With DFT-r2SCAN, we obtain for ordered InP0.75As0.25 (11-20) (R3m) (8.4 Å slab) a calculated band gap of 1.50 eV.

With DFT-r2SCAN, we obtain for the (010) surface of RuIrCo3 (Imm2) (7.1 Å film) (remark: doubtful: it includes the strain energy of another functional's geometry) a surface formation energy of 2.47 J/m2.

Calculations on LaPdGaAl (R3m) with r²SCAN+SOC yield a calculated band gap of 0.00 eV.

Calculations on Pb1 S1 Se1 Sn1 (010) (Cm) (6.3 Å slab) with DFT (LDA) (remark: doubtful: it includes the strain energy of another functional's geometry) yield a surface formation energy of 0.50 J/m2.

With SevenNet-0 (machine-learned potential), we obtain for Nb2 Ti1 V1 (F-43m) (remark: without LO-TO splitting) an ω_max(Γ) of 135 cm⁻¹.

Calculations on Ag2AuVSe4 (P-42m) with TPSSh yield a calculated band gap of 1.17 eV.

With PBEsol+SOC, we obtain for Ba1 Br2 H1 (P2/m) a calculated largest spacing between adjacent energy levels near the Fermi level of 4.581 eV and a calculated HOMO-LUMO gap of 4.581 eV.

Calculations on Mg at the Al position in C54 RuAl2 (site fraction 1/16) with PET-OMat-S (machine-learned potential) yield a substitutional energy of 1.02 eV.

With DFT-HSE06, we obtain for neutral interstitial H in Bi2 Cl2 Mg1 Mn1 S4 (C2/m) (calculated in a cell of 30 atoms) (remark: not the ground state) a calculated largest spacing between adjacent energy levels near the Fermi level of 1.919 eV, a calculated HOMO-LUMO gap of 1.919 eV, a M_tot per cell of 14 μB and a maximum local spin moment of 4.544 μB.

With DFT-r2SCAN, we obtain for the (110) surface plane of AlAs (aluminium arsenide) (6.0 Å slab) a surface formation energy of 0.92 J/m2.

With DFT-r2SCAN, we obtain for Mo5 Nb3 (Im-3m) an E_f of -0.12 eV atom⁻¹.

Calculations on Fe substituting for Ge (site 1 of 2) in GeS2 (Fdd2) (1 in 12) with DFT-HSE06 yield an a-axis lattice constant of 10.63 angstrom, a unit cell dimension b of 22.86 angstrom, a unit-cell parameter c of 8.643 angstrom, a mean distance between the dopant and its 4 nearest neighbours of 2.251 angstrom and a lattice volume change on a per-atom basis of 1.064 %.

Calculations on Al1 Pt1 Sc1 (001) (Pnma) (7.5 Å slab) with optPBE-vdW (remark: doubtful: it includes the strain energy of another functional's geometry) yield a surface formation energy of 1.65 J/m2.

Calculations on As at the S position (next to 2 Cd and 2 Mg) in ordered Mg0.4Cd0.2Zn0.4S (I-4m2) (site fraction 1/25) with DFT-HSE06 yield an a-axis lattice constant of 3.953 angstrom, a unit-cell parameter c of 28.43 angstrom, a mean distance between the dopant and its 4 nearest neighbours of 2.600 angstrom and a lattice volume change on a per-atom basis of 0.602 %.

Calculations on Bi1 Mg6 Sn5 (C2/m) with MS-PBEl yield a mean density of states in a window of roughly ±0.4 eV centred on EF of 0.402 states/eV per atom.

Calculations on Fe1 La2 Li1 O6 (R-3) with HISS (remark: not the ground state) yield a calculated largest spacing between adjacent energy levels near the Fermi level of 2.909 eV, a calculated HOMO-LUMO gap of 2.909 eV and a maximum local spin moment of 2.837 μB.

Calculations on a neutral Ca self-interstitial in Ag8 Ca1 Zn4 (C2/m) (26 atoms per supercell, pure elements as reference) with PET-OMAD-S (machine-learned potential) (remark: doubtful: the cell, or its vacuum, may be too small for this result) yield a formation energy E_f of 2.15 eV.

With MS1, we obtain for Al1 Sc1 Ti1 Zr1 (100) (P4/nmm) (6.2 Å slab) (remark: doubtful: it includes the strain energy of another functional's geometry) a surface formation energy of 1.60 J/m2.

With r²SCAN+D4, we obtain for ordered GaP0.5As0.5 (P2_1/m) a harmonic mean of the directional hole effective masses of 0.199 m0.

With PET-OMat-S (machine-learned potential), we obtain for Se at the Nb position in cubic double perovskite strontium aluminum niobate (site fraction 1/4) a substitutional energy of 8.36 eV.

Calculations on Ga2Al3As5 (Cm) with DFT-HSE06 yield a calculated largest spacing between adjacent energy levels near the Fermi level of 2.071 eV and a calculated HOMO-LUMO gap of 2.071 eV.

With DFT (LDA), we obtain for ordered BeHg0.5Zn1.5S3 (100) (C2) (5.6 Å slab) (remark: doubtful: it includes the strain energy of another functional's geometry) a surface formation energy of 0.84 J/m2.

Calculations on Cr4 K1 O8 (I4/m) with PBEsol+DMFT yield a maximum PM-phase persistent d-shell moment of 2.179 μB and a largest unscreened (instantaneous) d-shell local moment of 2.523 μB.

With DFT-r2SCAN, we obtain for Ce substituting for Ta (site 1 of 2) in BiTaO4 (P-1) (1 in 4) a substitutional energy of 1.62 eV.